First-principles data

Task: estimate the ωB97M-V//r2SCAN+rVV10 with a CCSD(T) cluster correction result for the reaction O-Si(SiCl3)Cl2* + H2O → O-Si(SiCl3)Cl(OH)* + HCl (co-reactant's ligand exchange; following O-H* + Si2Cl6 → O-Si(SiCl3)Cl2* + HCl; the grafted Si is bonded to one O of the surface; SiCl3 = trichlorosilyl) on α-cristobalite SiO$_{2}$(101) terminated by 4.9 non-geminal single silanol groups per nm² (1.63 nm² supercell) (remark: r2SCAN+rVV10 missed its lab check on barriers).
Answer: activation energy with respect to the adsorbed reactant 0.56 eV, TS energy vs. separated reactants -0.03 eV and E$_{a}$,rev (from adsorbed products) 0.61 eV

Q: What does r2SCAN+rVV10 give for the etch step (*Si)SiH2(OH) + H(g) → *Si• + SiH3(OH)(g) (H• breaking the last Si-Si back bond) on hydrogen-terminated silicon (111) with one Si-H bond per top-layer atom (cell area 1.15 nm²) (remark: this method missed its lab check on barriers; no saddle was found; semilocal DFT tends to lower or remove radicals' barriers)?
A: The reaction barrier relative to the initial structure of the pathway is 0.00 eV.

Q: What does RPBE//r2SCAN+rVV10 give for the etch step (*N)2(*NH)Si(OH) + H2O(g) → (*N)2Si(OH)2···*NH2 (H2O adding across the Si-N back bond (to *NH)) on β-Si$_{3}$N$_{4}$(0001) with a mixed termination of 6.0 OH nm⁻² and 6.0 NH nm⁻² (cell area 1.50 nm²) (remark: r2SCAN+rVV10 missed its lab check on barriers; the surface is metastable, as it has a lower form)?
A: The reaction barrier measured from the adsorbed initial state is 2.28 eV, the E$_{TS}$ (relative to separated reactants) is 2.05 eV and the back-reaction barrier is 0.40 eV.

Task: estimate the r2SCAN+rVV10 result for the reaction AsH3(g) → AsH2* + H* (dissociative adsorption) at two neighbouring rebonded atoms at a step's foot (bare Ge and bare Ge) on otherwise hydrogen-covered silicon (001)-(2×1) surface with SB steps in the rebonded configuration (4.73 nm² supercell) (remark: this method missed its lab check on barriers).
Answer: activation energy with respect to the adsorbed reactant 0.10 eV, TS energy vs. separated reactants -0.62 eV and reverse barrier height E$_{b}$,rev 1.56 eV